Calculated properties

r²SCAN+rVV10//rev-vdW-DF2 gives the CH3OH* → CH2OH* + H* step on the (211) facet of Ir precovered with 1.6 hfac per nm² (1.82 nm² cell, hfac: hexafluoroacetylacetonate) (remark: the same calculation in rev-vdW-DF2 missed its lab check on clean surfaces' barriers) an activation energy from the adsorbed reactant of 0.51 eV and an activation barrier for the back reaction starting from separately adsorbed products of 1.11 eV.